First-principles data

crystal & symmetry & functional & remark & net magnetic moment μ [μB/atom] \\
\hline
Lu2MgHfO6 & P21/c & r2SCANh & - & 0.00 \\
Sr2ZnGeS5 & Pbca, #61 & r2SCAN & - & 0.00 \\
TiCoH$_3$ & #63 & r2SCAN & - & 0.00 \\
Ga3AlO6 & P2/m & r2SCAN & - & 0.00 \\
YAuTeS & P3m1 & r2SCAN+rVV10 & - & 0.00 \\
Cu2RuWO6 & I4/mmm & r2SCAN & the magnetic order is undecided & 0.13 \\
GeSiSe4 & I222 & r2SCAN+rVV10 & - & 0.00 \\
La$_2$Ni$_2$Se$_5$ & #55 & r2SCAN+rVV10 & - & 0.00 \\